Computed values

DFT (r2SCAN) run on BaSrHfZrO6 (P21) finished: electrons per atom (filled shells, Ba 5p) = 5.9, band centre from the valence band top (filled shells, Ba 5p) = -10.35 eV, electrons per atom (filled shells, Hf 5d) = 1.8, band centre from the valence band top (filled shells, Hf 5d) = -2.68 eV, electrons per atom (filled shells, Zr 4d) = 1.8, band centre from the valence band top (filled shells, Zr 4d) = -2.70 eV
DFT (r2SCAN) run on Tl3Mn2CrS6 (C2/m, monoclinic) finished: electrons per atom (filled shells, Tl 6s) = 1.8, band centre from the Fermi level (filled shells, Tl 6s) = -5.19 eV, electrons per atom (filled shells, Tl 6p) = 1.1, electrons per atom (filled shells, Mn 3d) = 5.2, band centre from the Fermi level (filled shells, Mn 3d) = -3.54 eV, electrons per atom (filled shells, Cr 3d) = 4.7
r2SCAN+U run on ZnCr2PaO8 (F222, orthorhombic) finished: electrons per atom (filled shells, Zn 3d) = 10, band centre from the valence band top (filled shells, Zn 3d) = -6.14 eV, electrons per atom (filled shells, Cr 3d) = 3.9, band centre from the valence band top (filled shells, Cr 3d) = -4.32 eV, electrons per atom (filled shells, Pa 6d) = 1.6, band centre from the valence band top (filled shells, Pa 6d) = -5.00 eV
DFT (r2SCAN) run on Y4PdAg2Al (R-3m, rhombohedral) finished: electrons per atom (filled shells, Y 4d) = 2.1, band centre from the Fermi level (filled shells, Y 4d) = -2.05 eV, electrons per atom (filled shells, Pd 4d) = 9.3, band centre from the Fermi level (filled shells, Pd 4d) = -3.38 eV, electrons per atom (filled shells, Ag 4d) = 9.7, band centre from the Fermi level (filled shells, Ag 4d) = -5.33 eV